First-principles data

Formula  Case  Method  Remark  Result
amorphous phase of In-Ga-Zn-O with 4:1:1 cation stoichiometry  In atom (bonded to 5 O at 2.06 to 2.31 Å) (the higher in coupling of 2 such), defect-free, melt-quenched sample 5  LAK on r²SCAN geometries  such values missed their lab check, which had only other elements; a learned potential made the glass  indium-115 quadrupolar coupling C_Q 420 MHz
amorphous In-Zn-O with In:Zn = 5:1  In atom (bonded to 6 O; to 5 O without the defect; 2.82 Å from the defect) at interstitial H (charge +1; as a hydroxyl; nearest metals In at 2.7 Å, Zn at 2.7 Å, In at 2.8 Å, In at 2.9 Å and In at 3.2 Å)  r2SCAN meta-GGA  such values missed their lab check, which had only other elements; a learned potential made the glass; includes a lasting rearrangement of the glass  indium-115 quadrupolar coupling C_Q 340 MHz; quadrupolar asymmetry parameter ηQ 0.26
amorphous In-Ga-Zn oxide (In:Ga:Zn = 2:1:2)  In atom (bonded to 5 O; 2.71 Å from the defect) at interstitial H (charge +1; as a hydroxyl; nearest metals In at 2.6 Å, In at 2.7 Å, Ga at 2.7 Å, In at 2.8 Å and In at 3.0 Å)  HSE06 on r²SCAN geometries  such values missed their lab check, which had only other elements; a learned potential made the glass; the sign means little, as η is near 1  indium-115 quadrupolar coupling C_Q 174 MHz
amorphous phase of In-Ga-Zn-O with 1:3:6 cation stoichiometry  In atom (bonded to 5 O; 3.52 Å from the defect) at an O vacancy (charge 0; the missing O was bonded to 3 In and 1 Zn; nearest metals In at 2.0 Å, Zn at 2.4 Å, In at 2.5 Å, In at 2.5 Å and In at 3.0 Å)  HSE06 on r²SCAN geometries  such values missed their lab check, which had only other elements; a learned potential made the glass; it may ionize in a larger cell  indium-115 quadrupolar coupling C_Q -127 MHz
amorphous phase of In-Ga-Zn-O with 10:1:1 cation stoichiometry  In atom (bonded to 5 O; 3.85 Å from the defect) at interstitial H (charge -1; as H on metal; nearest metals In at 1.7 Å, In at 2.0 Å, In at 3.1 Å, In at 3.5 Å and Ga at 3.7 Å)  HSE06 on r²SCAN geometries  such values missed their lab check, which had only other elements; a learned potential made the glass; usually not the lowest form at this charge  indium-115 quadrupolar coupling C_Q -153 MHz
amorphous In-Ga oxide (In:Ga = 3:1)  In atom (bonded to 5 O; 3.23 Å from the defect) at interstitial H (charge -1; as a hydroxyl; nearest metals In at 2.6 Å, In at 2.6 Å, In at 2.9 Å, In at 3.2 Å and In at 3.5 Å)  LAK on r²SCAN geometries  such values missed their lab check, which had only other elements; a learned potential made the glass; metals trap two of the electrons, and in HSE06 such forms are almost never as stable as charge +1  indium-115 quadrupolar coupling C_Q 331 MHz
amorphous phase of In-Ga-Zn-O with 2:3:1 cation stoichiometry  In atom (bonded to 5 O; 3.33 Å from the defect) at an O vacancy holding one H (charge -1; as H on metal; the missing O was bonded to 2 In and 2 Ga; nearest metals Ga at 1.8 Å, In at 2.4 Å, Ga at 2.5 Å, In at 3.1 Å and In at 3.3 Å)  LAK on r²SCAN geometries  such values missed their lab check, which had only other elements; a learned potential made the glass; it may ionize in a larger cell; metals trap two of the electrons, and in HSE06 such forms are almost never as stable as charge +1  indium-115 quadrupolar coupling C_Q -257 MHz
amorphous phase of In-Ga-Zn-O with 2:1:3 cation stoichiometry  In atom (bonded to 5 O; 3.77 Å from the defect) at interstitial H (charge +1; as a hydroxyl; nearest metals Ga at 2.5 Å, In at 2.5 Å, Ga at 2.8 Å, Zn at 2.9 Å and In at 2.9 Å)  r2SCAN meta-GGA  such values missed their lab check, which had only other elements; a learned potential made the glass  indium-115 quadrupolar coupling C_Q -141 MHz; quadrupolar asymmetry parameter ηQ 0.35
amorphous In-Ga oxide (In:Ga = 1:1)  In atom (bonded to 6 O; 3.88 Å from the defect) at an O vacancy (charge 0; the missing O was bonded to 1 In and 2 Ga; nearest metals In at 1.5 Å, Ga at 1.8 Å, Ga at 2.5 Å, Ga at 3.0 Å and Ga at 3.6 Å)  HSE06 on r²SCAN geometries  such values missed their lab check, which had only other elements; a learned potential made the glass  indium-115 quadrupolar coupling C_Q 244 MHz
amorphous In-Zn-O with In:Zn = 2:1  In atom (bonded to 5 O; to 6 O without the defect; 3.80 Å from the defect) at interstitial H (charge -1; as a hydroxyl; nearest metals Zn at 2.5 Å, In at 2.6 Å, In at 2.6 Å, Zn at 2.7 Å and In at 2.9 Å)  r2SCAN meta-GGA  such values missed their lab check, which had only other elements; a learned potential made the glass; it may ionize in a larger cell; metals trap two of the electrons, and in HSE06 such forms are almost never as stable as charge +1; includes a lasting rearrangement of the glass  indium-115 quadrupolar coupling C_Q 182 MHz; quadrupolar asymmetry parameter ηQ 0.58
amorphous phase of In-Ga-Zn-O with 5:1:3 cation stoichiometry  In atom (bonded to 5 O at 2.07 to 2.25 Å), defect-free, melt-quenched sample 6  LAK on r²SCAN geometries  such values missed their lab check, which had only other elements; a learned potential made the glass  indium-115 quadrupolar coupling C_Q -119 MHz
amorphous-phase In₂O₃  In atom (bonded to 5 O at 2.06 to 2.25 Å), defect-free, melt-quenched sample 5  LAK on r²SCAN geometries  such values missed their lab check, which had only other elements; a learned potential made the glass  indium-115 quadrupolar coupling C_Q 242 MHz
amorphous-phase InGaZnO₄  In atom (bonded to 6 O; 3.84 Å from the defect) at an O vacancy holding one H (charge -1; as H on metal; the missing O was bonded to 2 Ga and 1 Zn; nearest metals Ga at 1.5 Å, Ga at 1.5 Å, Zn at 2.0 Å, Zn at 3.8 Å and In at 3.8 Å)  r2SCAN meta-GGA  such values missed their lab check, which had only other elements; a learned potential made the glass; metals trap two of the electrons, and in HSE06 such forms are almost never as stable as charge +1  indium-115 quadrupolar coupling C_Q 257 MHz; quadrupolar asymmetry parameter ηQ 0.88
amorphous phase of In-Ga-Zn-O with 3:1:1 cation stoichiometry  In atom (bonded to 6 O at 2.04 to 2.32 Å), defect-free, melt-quenched sample 6  LAK on r²SCAN geometries  such values missed their lab check, which had only other elements; a learned potential made the glass  indium-115 quadrupolar coupling C_Q 276 MHz
amorphous In-Ga oxide (In:Ga = 1:5)  In atom (bonded to 6 O at 2.07 to 2.33 Å), defect-free, quenched sample 4  r²SCAN with semicore states  such values missed their lab check, which had only other elements; a learned potential made the glass; the sign means little, as η is near 1  indium-115 quadrupolar coupling C_Q 207 MHz
amorphous phase of In-Ga-Zn-O with 3:1:2 cation stoichiometry  In atom (bonded to 5 O and 1 H; to 5 O without the defect; 1.96 Å from the defect) at an O vacancy holding one H (charge -1; as H on metal; the missing O was bonded to 1 In and 2 Zn; nearest metals Zn at 1.8 Å, In at 1.9 Å, Zn at 1.9 Å, In at 3.1 Å and Ga at 3.5 Å)  HSE06 on r²SCAN geometries  such values missed their lab check, which had only other elements; a learned potential made the glass; it may ionize in a larger cell; metals trap two of the electrons, and in HSE06 such forms are almost never as stable as charge +1  indium-115 quadrupolar coupling C_Q 135 MHz
amorphous In-Zn oxide (In:Zn = 1:2)  In atom (with a share of the trapped electrons; neighbours O at 2.14, 2.20, 2.22, 2.30 and 2.53 Å; nearest metal In at 2.93 Å; 2.17 Å from the defect) at an O vacancy holding one H (charge -1; as H on metal; the missing O was bonded to 2 In and 2 Zn; nearest metals In at 1.9 Å, Zn at 2.1 Å, Zn at 2.1 Å, In at 2.2 Å and Zn at 3.5 Å)  LAK on r²SCAN geometries  such values missed their lab check, which had only other elements; a learned potential made the glass; it may ionize in a larger cell; metals trap two of the electrons, and in HSE06 such forms are almost never as stable as charge +1  indium-115 quadrupolar coupling C_Q 268 MHz; quadrupolar asymmetry parameter ηQ 0.35
amorphous In-Ga-O with In:Ga = 2:1  In atom (bonded to 5 O at 2.07 to 2.25 Å), defect-free, melt-quenched sample 6  LAK on r²SCAN geometries  such values missed their lab check, which had only other elements; a learned potential made the glass; the sign means little, as η is near 1  indium-115 quadrupolar coupling C_Q -174 MHz
amorphous phase of In-Ga-Zn-O with 5:1:6 cation stoichiometry  In atom (bonded to 5 O; 3.09 Å from the defect) at interstitial H (charge -1; as H on metal; nearest metals Zn at 1.6 Å, Zn at 1.7 Å, In at 3.1 Å, In at 3.4 Å and Zn at 3.4 Å)  r2SCAN meta-GGA  such values missed their lab check, which had only other elements; a learned potential made the glass; usually not the lowest form at this charge; includes a lasting rearrangement of the glass  indium-115 quadrupolar coupling C_Q 402 MHz; quadrupolar asymmetry parameter ηQ 0.77
amorphous phase of In-Ga-Zn-O with 2:1:1 cation stoichiometry  In atom (bonded to 5 O; 3.90 Å from the defect) at an O vacancy with one H 2.1 Å away (charge -1; as H on metal; the missing O was bonded to 2 Ga and 1 Zn; the metals nearest to the vacant site are Ga at 1.6 Å, Zn at 1.9 Å, Ga at 1.9 Å, Ga at 2.7 Å and Zn at 3.4 Å)  r2SCAN meta-GGA  such values missed their lab check, which had only other elements; a learned potential made the glass; it may ionize in a larger cell; metals trap two of the electrons, and in HSE06 such forms are almost never as stable as charge +1  indium-115 quadrupolar coupling C_Q -168 MHz; quadrupolar asymmetry parameter ηQ 0.70
amorphous In-Ga-O with In:Ga = 1:2  In atom (with a share of the trapped electrons; neighbours O at 2.19, 2.19, 2.27, 2.36 and 2.40 Å; nearest metal Ga at 2.74 Å; 2.23 Å from the defect) at an O vacancy holding one H (charge -1; as H on metal; the missing O was bonded to 1 In and 2 Ga; nearest metals Ga at 1.7 Å, Ga at 1.9 Å, In at 2.2 Å, In at 3.2 Å and Ga at 3.5 Å)  HSE06 on r²SCAN geometries  such values missed their lab check, which had only other elements; a learned potential made the glass; the structure isn't a minimum in HSE06; metals trap two of the electrons, and in HSE06 such forms are almost never as stable as charge +1  indium-115 quadrupolar coupling C_Q -134 MHz; quadrupolar asymmetry parameter ηQ 0.57
amorphous In-Zn-O with In:Zn = 1:1  In atom (bonded to 5 O; to 6 O without the defect; 2.66 Å from the defect) at an O vacancy (charge +2; the missing O was bonded to 3 In and 1 Zn; nearest metals Zn at 1.8 Å, In at 2.5 Å, In at 2.7 Å, In at 2.7 Å and Zn at 3.0 Å)  LAK on r²SCAN geometries  such values missed their lab check, which had only other elements; a learned potential made the glass; includes a lasting rearrangement of the glass  indium-115 quadrupolar coupling C_Q -315 MHz